{"formula": "BPTeSe3", "sg": "P1, No. 1", "xc": "r2SCAN+rVV10", "total magnetic moment per atom [Bohr magnetons per atom]": 0.0}
{"formula": "Mn4ThSb12", "sg": "Im-3, No. 204", "xc": "r2SCAN meta-GGA", "total magnetic moment per atom [Bohr magnetons per atom]": 0.0}
{"formula": "Al8Co2Fe2Hf", "sg": "C2/m, No. 12", "xc": "r2SCAN meta-GGA", "total magnetic moment per atom [Bohr magnetons per atom]": 0.0}
{"formula": "GeRuO3", "sg": "R-3, No. 148", "xc": "r2SCAN meta-GGA", "total magnetic moment per atom [Bohr magnetons per atom]": 0.0}